formula & system & method & remark & result \\
\hline
gas-phase dissociative electron attachment e⁻ + AcOMe → CH3OCO + CH3⁻ & parent molecule: methyl acetate & PBE0-D3(BJ)//ωB97X-D3(BJ) & not checked against measurements & 0 K thermochemical limit for the reaction 4.03 eV \\
gas-phase reaction IrCp(C2H4)(CO) → IrCp(CO) + C2H4 & - & ωB97M(2)//PBE0-D3(BJ) & not checked against measurements; a ground state's spin is unsure & bond-breaking enthalpy at 298 K 271.9 kJ mol⁻¹ \\
O at an interstitial site in amorphous In-Zn oxide (In:Zn = 5:1 at. ratio) & - & HSE06 (relaxed in HSE06) & a learned potential made the glass; not checked against measurements, and a related check on crystals missed & standard deviation over sites of the effective correlation energy U 0.52 eV \\
C$_2$H$_4$ + O → CH$_2$CH + OH reaction with all species adsorbed on Pt(111) & - & rev-vdW-DF2 & not checked against measurements & reaction energy E$_{rxn}$, non-interacting separate adsorbates 0.07 eV \\